Simulation summary

| Formula | System | Theory | Remark | Result |
|---|---|---|---|---|
| bare (110)-oriented molybdenum surface | C atom (bonded to O and W; one of 3 alike) of intact adsorbed W(CO)6, coverage 0.89 × 10¹⁴ cm⁻² | RPBE ΔSCF on r2SCAN+rVV10 geometries | its lab check passed, but had no case like this; partly dissociated, with a bond stretched by over 18% | E$_B$(C 1s) (E$_F$ = 0, calibrated to one experimental line) 285.85 eV |
| intermediate in the insertion channel leading to MoO$_2$(SiH$_2$Br)Br in the gas-phase MoO$_2$Br$_2$ + SiH$_2$ reaction | singlet state, after bond formation but before bond cleavage | ωB97X-D3(BJ) | - | r_Mo–Br (bond cleaved in the reaction) 2.75 Å; bond order (Mayer) of the Mo–Br bond broken on going from reactants to products 0.46; Mo-Si internuclear distance for the bond formed in going from reactants to products 2.50 Å; Mo-Si Mayer bond order (bond formed by the reaction) 0.84; Si-Br internuclear distance for the bond formed in going from reactants to products 2.28 Å; Si-Br Mayer bond order (bond formed by the reaction) 0.91 |